Within r2SCAN, oxygen-vacancy–hydrogen complex near the interface of an amorphous HfO$_{2}$ film on amorphous InGa$_{3}$Zn$_{2}$O$_{8}$ (depth in a-HfO$_{2}$ = 2.0 Å, relative to interface 1) (remark: one site in one model; includes a wider rearrangement of the stack; a lower structure may be missing; the passivant doesn't stay bonded at the defect; binding against interstitial H probably comes from the glass's unlike sites, not an attraction; not checked against measurements) is found to have an E$_{b}$ (positive if bound) vs. interstitial H 3.8 Å into amorphous HfO$_{2}$, E$_{F}$ at mid-gap of amorphous InGa$_{3}$Zn$_{2}$O$_{8}$ of 0.54 eV.